With TM, we obtain for a neutral vacant O site (Va_O) (next to 1 Ta and 1 Ti) in Sr₃Ta₂TiO₉ (P3̄m1) (30-atom simulation cell, with respect to the elemental phases) (remark: doubtful: it includes the strain energy of another functional's geometry) a formation energy of 6.55 eV.
Calculations on a neutral native Zr interstitial (Zrᵢ) in Na₂MnZrSe₄ (P2/m) (32-atom simulation cell, with respect to the elemental phases) with BEEF-vdW (remark: not the ground state; doubtful: it includes the strain energy of another functional's geometry) yield a formation energy of -0.24 eV.
Calculations on a neutral Cu interstitial defect (Cuᵢ) in Na₂CdSnCl₆ (R3) (30-atom simulation cell, with respect to the elemental phases) with r2SCAN+D3(BJ) yield a formation energy of 2.16 eV.
Calculations on a neutral Ta antisite on the La site (Ta_La) in LaTa₃O₉ (Pnma) (52-atom simulation cell, with respect to the elemental phases) with SevenNet-l3i5 (machine-learned potential) yield a formation energy of 5.83 eV.